DFT results

The reaction O-H* + BMe3 → O-BMe2* + CH4 (first ligand exchange) on (101) surface of α-cristobalite SiO2 with 4.9 Q³ silanols per nm² (periodic cell with a 1.63 nm² cross section) was studied in transition-state theory on HSE06-D3(BJ)//r²SCAN+rVV10 with a ωB97M-V cluster correction (remark: r2SCAN+rVV10 missed its lab check on barriers), where its log10 of the rate constant of crossing the barrier in s⁻¹ (from the adsorbed state, 300 °C) equals 2.4 and its log10 of the rate constant of crossing the barrier in s⁻¹ (from the adsorbed state, 400 °C) equals 3.7.